formula  symmetry  system  lab value  method  remark  result
Sc2InAlN4  No. 166  R-3m chemical order, 40% hetero-pairs  -  DFT (PBEsol)  -  lattice parameter along the a axis 3.145 Å; unit-cell parameter c 30.36 Å; density 5.512 g/cm^3; mean nearest-neighbour distance 2.190 Å
Y2CrNi5  R3m  -  -  DFT (PBE)  -  lattice parameter along the a axis 5.047 Å; unit-cell parameter c 48.62 Å
V3Mn3Sn2  Pm  +1% uniaxial strain along [010]  -  DFT (PBEsol)  doubtful  lattice parameter along the a axis 5.317 Å; b-axis lattice constant 4.305 Å; unit-cell parameter c 5.399 Å; density 8.186 g/cm^3; mean nearest-neighbour distance 2.416 Å; minimum first-shell distance around V 2.261 Å
TaNbO5  Pm  -  -  DFT (PBE)  -  lattice parameter along the a axis 3.866 Å; b-axis lattice constant 3.882 Å; unit-cell parameter c 6.841 Å; density 5.952 g/cm^3; mean nearest-neighbour distance 1.935 Å; ∠(a, c) of the conventional cell 105.9 degrees
NdNi4B  No. 191  -  a = 5.054 Å (298 K)  DFT (PBE)  -  lattice parameter along the a axis 5.049 Å; unit-cell parameter c 6.978 Å
HoMnO3  P63cm  -  a = 6.134, c = 11.41 Å (hexagonal, LuMnO3 type, prepared at 1400 °C, air-quenched)  PBE+U  -  lattice parameter along the a axis 6.194 Å; unit-cell parameter c 11.52 Å
Ga3AlAs4  No. 156  at 2 GPa  -  DFT (PBE)  -  lattice parameter along the a axis 4.022 Å; unit-cell parameter c 13.24 Å; density 4.797 g/cm^3; mean nearest-neighbour distance 2.467 Å; minimum first-shell distance around Al 2.459 Å; maximum distance from Al to its first-shell neighbors 2.470 Å
PtSTe  Cm  +1.5% uniaxial strain along [010]  -  DFT (PBEsol)  -  lattice parameter along the a axis 10.31 Å; b-axis lattice constant 7.695 Å; unit-cell parameter c 8.242 Å; density 9.085 g/cm^3; mean nearest-neighbour distance 2.493 Å; minimum first-shell distance around Te 2.629 Å